DFT results

r2SCAN-D4//ωB97X-D3(BJ) run on the gas-phase ligand exchange Nb(CH3)3Cl2 + Zn(C2H5)2 → Nb(C2H5)(CH3)3Cl + Zn(C2H5)Cl (remark: not checked against measurements; DFT didn't confirm the whole path; the saddle lies below the separated products; a lower saddle may exist; part of the path wasn't followed, so the barrier may be higher) finished: transition-state enthalpy at 298 K (relative to the separated reactants, singlet path) = 19.1 kJ/mol
r²SCAN run on cubic GaAs, Mo on the Ga site (Mo_Ga), ground-state structure at each charge state q finished: relaxation volume (charge -1, Fermi level at the valence band top) = 2.4 Å³, relaxation volume (charge -1, Fermi level at the conduction band bottom) = -15.3 Å³, slope of the formation energy with tensile biaxial strain in the (001) plane (charge -1, Fermi level at the valence band top) = -12 meV/%, slope of the formation energy with tensile strain under uniaxial stress along [110] (charge -1, Fermi level at the valence band top) = -6 meV/%
B2GP-PLYP-D3(BJ)//ωB97X-D3(BJ) run on gas-phase DEA channel Cr(CO)4(NH3) + e⁻ → Cr(CO)3(NH3)⁻ + CO (remark: not checked against measurements; the double hybrid and the other functionals disagree; spin-contaminated) finished: thermochemical threshold energy at 0 K = 2.30 eV
LAK on r2SCAN geometries run on amorphous oxide of In and Ga in the atomic ratio 1:2, O atom (bonded to 3 Ga at 1.82 to 2.04 Å), pristine structure from quench run 3 (remark: such values missed their lab check; a learned potential made the glass) finished: quadrupole coupling C_Q of ¹⁷O = 5.00 MHz
HSE06 ΔSCF on r2SCAN+rVV10 geometries run on bare Si(111), with adatoms and rest atoms (2×2), C atom (in C2H4O2; bonded to 3 H and C) of reacted acetic acid (inserted into a surface Si-Si bond), coverage 0.65 per nm² (remark: the real surface's full reconstruction is left out; other products may be lower) finished: core-level C 1s binding energy (from the vacuum level of the adsorbate-free surface, calibrated to one measured line) = 288.93 eV
HSE06 on r2SCAN geometries run on a-In–Ga–Zn–O with cation ratio In:Ga:Zn = 1:3:6, Zn atom (bonded to 3 O and 1 H; to 4 O without the defect; 1.75 Å from the defect) at an O vacancy holding one H (charge +1; as H on metal; the missing O was bonded to 1 Ga and 3 Zn; nearest metals Zn at 1.6 Å, Ga at 2.3 Å, Zn at 2.5 Å, Ga at 3.0 Å and Zn at 3.2 Å) (remark: such values missed their lab check; a learned potential made the glass) finished: quadrupole coupling C_Q of ⁶⁷Zn = -15.4 MHz
HSE run on Si dangling bond (backed by two Si and one O) with added F near the interface of Al-doped HfO2/SiO2 on Si(001), 0.5 Å deep in Si, interface 4, bottom Si(001)/SiO2 interface (remark: one site in one model; the site was built around H, so may be tight; a lower structure may be missing; not checked against measurements) finished: binding energy (positive if bound) relative to interstitial F 6.6 Å into the Si (Fermi level at the VBM of Si) = 2.80 eV, binding energy (positive if bound) relative to interstitial F 6.6 Å into the Si (Fermi level at mid-gap of Si) = 3.64 eV, binding energy (positive if bound) relative to interstitial F 6.6 Å into the Si (Fermi level at the CBM of Si) = 3.58 eV
ωB97M-V//r2SCAN+rVV10 run on InMe3 adsorbed on bare diamond(100), with symmetric dimers (2×1), coverage 0.99 per nm², reacted: split into InCH3 (on C) and 2 × CH3 (on C), 2 In-C bonds opened (remark: the same calculation in r2SCAN+rVV10 missed its lab check) finished: reactive adsorption energy from the gas (negative if exothermic) = -6.15 eV
r2SCAN on r2SCAN+rVV10 geometries run on hydroxyl-covered monoclinic ZrO2(-111) with a bridging OH density of 4.5 × 10¹⁴ cm⁻², N atom (bonded to 2 C and Sn, and to Zr of the surface; one of 2 alike) of intact adsorbed Sn(NMe2)4, surface coverage 0.75 nm⁻² (remark: a bond of the surface opens) finished: Bader charge of N (ground state) = -1.24 e, Bader charge of N (with the core hole, counting its charge) = -1.18 e, adsorbate's gain of Bader electrons with the core hole (which overstates the charge transfer) = 0.19, range of the initial-state N 1s shifts over the like atoms (highest less lowest) = 0.19 eV
r²SCAN run on amorphous oxide of In and Ga in the atomic ratio 1:5, O atom (neighbours Ga at 1.78 Å (which has 4 O), Ga at 1.85 Å (5 O), Ga at 2.03 Å (5 O)), pristine structure from quench run 3 (remark: not checked against measurements; a learned potential made the glass) finished: initial-state O 1s binding-energy shift (relative to its element's mean in the defect-free film) = 0.11 eV
GGA-PBEsol run on Mo(110) (clean), band of the skeletal bend at CH bonded to two C and three Mo (the 3rd highest in wavenumber of 5 such; one mode per cell) at the reacting site after the step Pt(MeCp)Me3 → Pt(MeCp)Me2* + Me*, 1.1 nm² surface cell (remark: not checked against measurements; other bonds also changed, which the equation doesn't show; the product may have lower forms) finished: infrared intensity (per cell, field normal to the surface) = 0.4 km/mol
HSE run on ordered Hf0.5Zr0.5O2 in Pc, pair made of W on the Hf site and an interstitial H atom (W_Hf–H_i), polar orthorhombic phase, Hf and Zr in alternate (001) planes, charge 0, spin 1/2, about C1 symmetry, nucleus: Zr with 7 O at 2.04 to 2.26 Å, 3.49 Å from the atom with the most spin (remark: hardly checked against measurements for such a metal; the isotropic part is numerically unsure by about 3 MHz; the isotropic part lacks core polarization) finished: principal ⁹¹Zr hyperfine value (smallest in size) = -8.39 MHz, principal ⁹¹Zr hyperfine value (middle in size) = -9.20 MHz, principal ⁹¹Zr hyperfine value (largest in size) = -9.98 MHz
ωB97M-V//ωB97X-D3(BJ) run on the gas-phase dissociation CrO2(NMe2)2 → CrO(NMe2)2 + O (remark: not checked against measurements; the double hybrid and the other functionals disagree) finished: bond dissociation energy at 0 K = 4.55 eV
ωB97M-V//ωB97X-D3(BJ) run on the gas-phase dissociative electron attachment e⁻ + Y(NH2)(OiPr)2 → Y(OiPr)2⁻ + NH2 (remark: not checked against measurements) finished: thermochemical threshold energy at 0 K = 3.28 eV
r2SCAN+rVV10 run on freestanding HfO2 membrane with (101) faces and 8 cation layers, derived from the polar oIII polymorph (Pca2_1), ε_biaxial = -1.5%, bare slab, polar axis ∥ [001] (remark: this method missed its lab check; it may have no barrier to the lower form; only metastable) finished: change from the bulk in the spacing between cation layers 7 and 8 (counted from the polarization's positive face) = -9.8 %
r2SCAN on r2SCAN+rVV10 geometries run on bare (10-10) face of GaN, S atom (bonded to H and C, and to Ga of the surface) of intact adsorbed EtSH, surface coverage 1.01 nm⁻² (remark: at best metastable, as a reacted form is lower) finished: Bader charge of S (ground state) = -0.04 e, Bader charge of S (with the core hole, counting its charge) = -0.09 e, adsorbate's gain of Bader electrons with the core hole (which overstates the charge transfer) = 0.27